DFT (r2SCAN) gives RuZn₅ in Immm an E_f of -0.14 eV per atom. r2SCAN+rVV10 gives HgBe₄Te₅ in I4̄m2 (temperature: 300) a phonon thermal conductivity along the c axis at 300 K from r2SCAN Boltzmann transport calculations of 1.55 W/m-K. DFT (r2SCAN) gives Sc₃ZrRh₄AsTe₃ in P4̄3m a volume per atom of 20.1 Å³ per atom. hybrid DFT (HSE06) predicts that Ag2CdTiS4 in Pmn21 has a computed minimum direct band gap of 2.43 eV.